DFT results

Cs$_{12}$NbIn$_{6}$As$_{9}$ [P$\bar{1}$] by r2SCAN+rVV10 -> Cs 5p orbital occupancy per atom 5.9, occupied Cs 5p band center relative to the valence band maximum -9.91 eV, Nb 4d orbital occupancy per atom 4.2, occupied Nb 4d band center relative to the valence band maximum -2.55 eV, In 5s orbital occupancy per atom 1.3, occupied In 5s band center relative to the valence band maximum -4.80 eV
ZrCrSi [Pnma] by r²SCAN -> formation energy from the elements -0.6 eV per atom
fluorite-type radium fluoride by r²SCAN -> bulk modulus B$_{0}$ 56 GPa
C14H10AgN5O3S2 [P2/c] by r2SCAN with spin–orbit coupling -> spin splitting ΔE$_{VB}$ 0.00 meV, valence-band spin-splitting constant 0.00 eV Å, conduction-band spin splitting 0.00 meV, k-linear conduction-band spin-splitting coefficient 0.00 eV Å
KCaBiCl$_{6}$ [P$\bar{3}$1c] by r2SCAN+rVV10 -> electron band mass 3.00 m_e
Ca2Zn15Ga2 [R-3m] by r²SCAN -> unscreened intraband plasma energy 4.58 eV, lowest plasmon frequency 12.04 eV, Q$_{LSP}$ (−ε′/ε″) at 633 nm 0.26, solar absorptance α$_{s}$ (opaque) 28 %, VLT (10 nm film) 10 %, bandwidth of hyperbolic dispersion 0.00 eV
RbLuNiS3 [P21/m] by r2SCAN+rVV10 -> net spin moment 0.0 μ_B/atom
C$_{7}$H$_{7}$BrO [P2$_{1}$] by r2SCAN+rVV10 -> calculated minimum direct band gap 4.10 eV
Mg$_{2}$Nb$_{2}$VO$_{8}$ [C2/c] by r2SCAN+U -> normalized volume derivative of the magnetic moment, (V/M)(dM/dV) 0.30, bulk modulus −V(∂P/∂V) 149 GPa
C$_{15}$H$_{13}$IN$_{2}$OS [P$\bar{1}$] by r2SCAN+rVV10 -> mean atomic volume 11 A^3/atom
Ba$_{2}$Au$_{7}$Zn$_{12}$ [P$\bar{6}$] by r²SCAN -> DOS at the Fermi level (SOC included) 0.27 per eV per atom
C7H13ClN2O [P-1] by r2SCAN+rVV10 -> electron band mass 7.80 m_e